Simulation summary

Crystal & Case & Method & Remark & O–Zr bond length [Å] & Bond length between surface O and adsorbate Hf [Å] \\
\hline
hydroxylated monoclinic ZrO$_{2}$($\bar{1}$11) surface (4.5 bridging OH/nm²) & surface O atom (bonded to Zr, and to Hf of the adsorbate; 0.6 Å above the adsorbate-free surface's top heavy atom) beside the adsorbed product of the step O-H* + O-Hf(NEtMe)3* → (O)2Hf(NEtMe)2* + HNEtMe (earlier: Hf(NEtMe)4 binds at O-H and loses NEtMe as HNEtMe), coverage 0.75 per nm² & r2SCAN+rVV10 & the product may have lower forms & 2.02 & 1.93 \\